a free-standing (101) film of 8 cation layers cut from polar orthorhombic (Pca21) Hf0.5Zr0.5O2, polar axis c, Hf and Zr in alternate planes, with 2 × (O replaced by 2 F) on each face per 37 Å² cell by r2SCAN+rVV10 (remark: not checked against measurements; it may have no barrier to the lower form; only metastable) => vacuum level at the polarization's positive face minus that at its negative face -1.82 eV, change in ionisation energy from the bare film (from the bulk band edge, mean of both faces) 2.19 eV
a free-standing (101) film of 8 cation layers cut from polar orthorhombic (Pca21) HfO2, polar axis c, with 4 H2O taken up on each face per 36 Å² cell by r2SCAN+rVV10 (remark: not checked against measurements; it may have no barrier to the lower form; some molecules are loosely bound and turn easily; sensitive to the arrangement of H; only metastable) => vacuum level at the polarization's positive face minus that at its negative face -2.25 eV, change in ionisation energy from the bare film (from the bulk band edge, mean of both faces) -0.18 eV
polar o-phase (Pca21) ZrO2 (101) film with 8 layers of metal ions and vacuum on both sides, polar axis c, with 1 × (O replaced by NH) on each face per 37 Å² cell by HSE06 on r2SCAN+rVV10 geometries (remark: not checked against measurements; it may have no barrier to the lower form; sensitive to the arrangement of H; only metastable) => vacuum level at the polarization's positive face minus that at its negative face -2.43 eV, change in ionisation energy from the bare film (from the bulk band edge, mean of both faces) -0.22 eV